Computed values

When RhRu3 (space group #187) is calculated with r2SCAN, the ruthenium 4d occupation number per atom is 7.1, the barycentre of the filled part of the Ru 4d band referenced to the Fermi energy is -3.33 eV, the rhodium 4d occupation number per atom is 8.1 and the barycentre of the filled part of the Rh 4d band referenced to the Fermi energy is -3.30 eV. When Al3Pd4Sc2 (space group #64) is calculated with r2SCAN, the scandium 3d occupation number per atom is 1.6, the barycentre of the filled part of the Sc 3d band referenced to the Fermi energy is -2.15 eV, the palladium 4d occupation number per atom is 9.3, the barycentre of the filled part of the Pd 4d band referenced to the Fermi energy is -3.87 eV, the aluminum 3p occupation number per atom is 2.3 and the barycentre of the filled part of the Al 3p band referenced to the Fermi energy is -3.32 eV.